First-principles data

We ran r2SCAN meta-GGA on cubic FeCoGaSi in No. 216 and found that its average QTAIM charge of Fe is -0.24 e, its average QTAIM charge of Co is -0.44 e, its average QTAIM charge of Ga is 0.46 e and its average QTAIM charge of Si is 0.21 e.
We ran r2SCAN meta-GGA on rhombohedral NaSr3BiO6 in No. 167 and found that its average QTAIM charge of Na is 0.86 e, its average QTAIM charge of Sr is 1.60 e, its average QTAIM charge of Bi is 2.48 e and its average QTAIM charge of O is -1.36 e.
When tetragonal MgZr4Rh in No. 123 is calculated with r2SCAN meta-GGA, the average QTAIM charge of Mg is 0.95 e, the average QTAIM charge of Zr is 0.20 e and the average QTAIM charge of Rh is -1.75 e.
When hexagonal Cr2Cu3Sb4 in No. 194 is calculated with r2SCAN meta-GGA, the average QTAIM charge of Cr is 0.64 e, the average QTAIM charge of Cu is -0.01 e and the average QTAIM charge of Sb is -0.31 e.
When La11Ni4Si6 in C2/m is calculated with r2SCAN meta-GGA, the average QTAIM charge of La is 1.23 e, the average QTAIM charge of Ni is -0.90 e and the average QTAIM charge of Si is -1.67 e.
When tetragonal Cr2Ni9Sb in No. 123 is calculated with r2SCAN meta-GGA, the average QTAIM charge of Cr is 0.84 e, the average QTAIM charge of Ni is -0.23 e and the average QTAIM charge of Sb is 0.34 e.
We ran r2SCAN+rVV10 on monoclinic KGaI4 in No. 14 and found that its average QTAIM charge of K is 0.85 e, its average QTAIM charge of Ga is 1.04 e and its average QTAIM charge of I is -0.47 e.
When K2NiF4 in I4/mmm is calculated with r2SCAN+U, the average QTAIM charge of K is 0.89 e, the average QTAIM charge of Ni is 1.48 e and the average QTAIM charge of F is -0.81 e.